According to r²SCAN+D3(BJ), a free-standing 2D crystal of Hf2VTe6 [C2/m] (1L) has a mean density of states in a window of roughly ±0.2 eV centred on E_F of 0.337 states/eV per atom, a degree of spin polarisation around E_F of 55.49 % and a highest spin moment of any atom of 1.934 μ_B. At the DFT-HSE06 level, In2SbSe (110) [P4/mmm] (11.9 Å thick film) (remark: doubtful) shows a mean density of states in a window of roughly ±0.2 eV centred on E_F of 0.269 states/eV per atom. At the DFT-HSE06 level, a (11-20) slab of Mg4Pt2GaGe (around 11 Å in thickness, indices relative to the ordered structure's axes) (remark: doubtful) shows a mean density of states in a window of roughly ±0.2 eV centred on E_F of 0.306 states/eV per atom. At the vdW-DF3-opt2 level, a free-standing 2D crystal of Nb3Te2 [I4/mmm] (1L) shows a mean density of states in a window of roughly ±0.2 eV centred on E_F of 0.493 states/eV per atom. According to DFT-HSE06, the (101) surface of IrAuSn4 [P4/mmm] (7.5 Å film) has a mean density of states in a window of roughly ±0.2 eV centred on E_F of 0.327 states/eV per atom. At the r²SCAN+SOC level, Ca2Mg3La (101) [P4/mmm] (11.1 Å thick film) shows a mean density of states in a window of roughly ±0.2 eV centred on E_F of 1.024 states/eV per atom. According to mTASK, La4AuAg2Ga [R-3m] has a mean density of states in a window of roughly ±0.2 eV centred on E_F of 0.525 states/eV per atom. According to DFT-HSE06, the (111) surface of UIr3 [Pm-3m] (11.6 Å film) has a mean density of states in a window of roughly ±0.2 eV centred on E_F of 0.500 states/eV per atom. According to DFT (LDA), AlSn4 [Ccce] (remark: doubtful) has a mean density of states in a window of roughly ±0.2 eV centred on E_F of 0.495 states/eV per atom. At the DFT (LDA) level, La6NiSn2 [Fm-3m] shows a mean density of states in a window of roughly ±0.2 eV centred on E_F of 0.927 states/eV per atom. At the DFT-PBEsol level, HfCo2Ga5 (100) [I4/mmm] (9.8 Å thick film) shows a mean density of states in a window of roughly ±0.2 eV centred on E_F of 0.651 states/eV per atom, a degree of spin polarisation around E_F of -6.72 % and a highest spin moment of any atom of 0.294 μ_B. According to DFT-PBEsol, Sc2NiAs [Amm2] has a mean density of states in a window of roughly ±0.2 eV centred on E_F of 0.665 states/eV per atom, a Fermi-surface average of v_F of 2.622 10⁵ m/s, a shear modulus (VRH average) of 64.34 GPa, a VRH-averaged elastic modulus E of 161.9 GPa, a Poisson's ratio (Voigt–Reuss–Hill average) of 0.258 and a polycrystalline P-wave velocity of 6.046 km s⁻¹. According to DFT-PBEsol, SrNiAl2 (110) [Cmcm] (7.7 Å thick film) has a mean density of states in a window of roughly ±0.2 eV centred on E_F of 0.530 states/eV per atom. According to DFT-r2SCAN, ZrAu2Al2 [P4/nmm] has a mean density of states in a window of roughly ±0.2 eV centred on E_F of 0.392 states/eV per atom. At the HSE12s level, the (010) surface of VMo3 [Immm] (8.7 Å film) (remark: doubtful) shows a mean density of states in a window of roughly ±0.2 eV centred on E_F of 0.596 states/eV per atom. At the DFT-HSE06 level, ScPtIn2 [I4/mmm] (remark: doubtful) shows a mean density of states in a window of roughly ±0.2 eV centred on E_F of 0.409 states/eV per atom.